DFT results

r2SCAN predicts that YNiZn (space group P6̄2m) has an E_f of -0.4 eV per atom.

r2SCAN gives LaYCu₃ (space group Cmcm) a K_0 of 71 GPa.

r2SCAN predicts that TmCuMo₂O₈ (space group P2/c) has a G-modulus of 38 GPa and a Young's modulus of elasticity of 102 GPa.

HSE06 with spin-orbit coupling where it matters, at 300 K predicts that Ca₂CuZn₂P₃ (space group P6₃/mmc) has a HSE06 density-of-states hole mass m_dh of 0.56 m_0.

HSEsol gives HgZn₁₆Be₁₅Te₃₂ (space group I4̄m2) a calculated SOC-corrected band gap of 2.17 eV, a theoretical density of 5.64 g/cm3 and a decomposition energy ΔE_d (compound minus competing phases) of 23 meV/atom.

PBE0 predicts that Ba₄CaMnSi₈B₄O₂₈ (space group Fmm2) has a calculated VBM–CBM gap of 6.0 eV.

DD-r2SCANH with spin-orbit coupling predicts that SrY2Se4 (space group Pnma) has a calculated VBM–CBM gap of 2.6 eV.

r2SCAN+rVV10 gives CoAsS(010) (space group Pca2₁) a semilocal electron affinity χ = E_vac − E_C of 4.69 eV and a semilocal IP of 5.80 eV.

RPBE gives the (010) surface of LiAsSe2 (space group Cc) (remark: relaxed again to a volume 13% larger than its try's) a RPBE adsorption energy of H of 0.84 eV.

r2SCAN gives AgZnGaS3 (space group C2221) a theoretical density of 4.51 g/cm3, a decomposition energy ΔE_d (compound minus competing phases) of 15 meV/atom and an atomization energy per atom of 3.39 eV per atom.

r2SCAN predicts that MnPt₄Cu₃(112) (space group I4/mmm) has a γ_surf of 1.9 J m-2.

evGW0 from r2SCAN gives CdGa₄As₄S (space group R3m) a minimum vertical QP gap in eigenvalue-only self-consistent GW with fixed W (evGW0) of 1.51 eV.

r2SCAN predicts that interstitial P in ilmenite-type LiNbO3 (space group R-3) has a binding energy of an extra phosphorus atom to the host lattice of -4.04 eV, an excess volume of the cell with one added P atom over the pristine cell of 28.3 Å³ and a Δμ_tot of the cell upon incorporation of a single P atom of 1 μ_B.

r2SCAN predicts that Sc₆AsS₃ (space group C2/m) has an atomic volume of 20 Å³/atom.

r2SCAN gives Er5GeS4 (space group I4/m) a theoretical density of 8.16 g/cm3, a decomposition energy ΔE_d (compound minus competing phases) of 1 meV/atom and a DOS at the Fermi level of 0.32 per eV per atom.

r2SCAN predicts that TaNbTc₂(100) (space group Fm3̄m) has a γ_surf of 3.2 J m-2.